Computed values

| formula | system | theory | remark | log10 of the prefactor of the reaction from the adsorbed state in s⁻¹ (250 °C) | log10 of the rate constant of the reaction from the adsorbed state in s⁻¹ (250 °C) |
|---|---|---|---|---|---|
| β-Si3N4(0001) with 6.0 OH and 6.0 NH per nm² | reaction O-[C3H9Si]* + HfCl4 → O-HfCl3* + [C3H9Si]Cl at a full inhibitor layer of (dimethylamino)trimethylsilane (bound by SiMe3(NMe2) + H* → SiC3H9* + C2H7N; 2.0 per nm²), less one molecule per cell,, 1.50 nm² cell, gas at 10 Pa | transition-state theory on r2SCAN+rVV10 | not checked against measurements; the slab has a lower form; with estimated vibrations | 13.1 | -19.8 |
| amorphous SiO2 with 4.1 OH per nm² | reaction O-[C3H9Si]* + InMe3 → O-InMe2* + [C3H9Si]Me (InMe3 = trimethylindium) at a full inhibitor layer of (dimethylamino)trimethylsilane (bound by SiMe3(NMe2) + H* → SiC3H9* + C2H7N; 2.8 per nm²), less one molecule per cell,, 1.45 nm² cell, gas at 10 Pa | transition-state theory on r2SCAN+rVV10 | not checked against measurements; one patch of a glass that a learned potential made; the slab has a lower form; with estimated vibrations | 13.2 | -7.8 |
| Ru(0001) surface covered by a quarter monolayer of oxygen on hcp sites in a (2×2) pattern | reaction aniline → NHPh* + H* (by N-H scission, on the surface's metal atoms), 1.01 nm² supercell, gas pressure 10 Pa | transition-state theory on r2SCAN+rVV10 | this method missed its lab check on sticking probabilities; with estimated vibrations | 12.6 | -0.3 |
| amorphous Al$_2$O$_3$ film surface with an areal OH density of 7.2/nm² | reaction [C5H5N]* + Mo(CO)6 → [C5H5N]Mo(CO)5* + CO at a full inhibitor layer of pyridine (bound by pyridine → pyridine*; 0.9 per nm²), 1.11 nm² supercell, gas pressure 10 Pa | transition-state theory on r2SCAN+rVV10 | not checked against measurements; from a constrained structure, not a true saddle; one patch of a glass that a learned potential made; the slab has a lower form; with estimated vibrations | 12.3 | -10.3 |
| amorphous HfO2 with 6.7 OH per nm², carrying the product of O-H* + RuO4 → O-RuO3(OH)* | reaction RuO3(OH)* + H2 → RuHO2(OH)2*, 1.19 nm² cell, gas at 10 Pa | transition-state theory on r2SCAN+rVV10 | not checked against measurements; its electronic state is in doubt; one patch of a glass that a learned potential made; other bonds change too; with estimated vibrations | 10.8 | -6.3 |
| clean (100)-oriented TiN surface | reaction Ru(EtCp)(dmpd) → C14H19Ru* + H* (by C-H scission, with the H going to the surface's N; Ru(EtCp)(dmpd) = (2,4-dimethylpentadienyl)(ethylcyclopentadienyl)ruthenium), 1.16 nm² supercell, gas pressure 10 Pa | transition-state theory on r2SCAN+rVV10 | this method missed its lab check on sticking probabilities; with estimated vibrations | 12.5 | 2.8 |
| bare W(110) | reaction Hf(NMe2)4 → Hf(NMe2)3* + NMe2* (Hf(NMe2)4 = tetrakis(dimethylamido)hafnium) at a full inhibitor layer of butanal (bound by butanal → C4H7O* + ½ H2; 4.0 per nm²), less one molecule per cell,, 1.48 nm² cell, gas at 10 Pa | transition-state theory on r2SCAN+rVV10 | not checked against measurements; with estimated vibrations | 8.2 | 5.8 |
| bare Cu(111) | reaction Ru(tmm)(CO)3 → Ru(tmm)(CO)2* + CO* (Ru(tmm)(CO)3 = tricarbonyl(trimethylenemethane)ruthenium) at a full inhibitor layer of ethanethiol (bound by EtSH → C2H5S* + ½ H2; 6.1 per nm²), less one molecule per cell,, 1.48 nm² cell, gas at 10 Pa | transition-state theory on r2SCAN+rVV10 | not checked against measurements; a surface atom is drawn up, over an unknown barrier; from a constrained structure, not a true saddle; with estimated vibrations | 13.0 | 0.2 |